First-principles data

According to SevenNet-0 (machine-learned potential), SnPbGe3Si3 in Pm has a shear modulus (Hill average) of 14.56 GPa, a Young's modulus (Hill average) of 40.12 GPa, a highest zone-centre vibration of the computed cell of 338.5 cm⁻¹, an energy of mixing from Sn2Ge3Si3 and Pb2Ge3Si3 in the Amm2 structure of 4.984 meV/atom, a Poisson's ratio (Hill average) of 0.378 and a longitudinal speed of sound in a polycrystal of 3.847 km/s.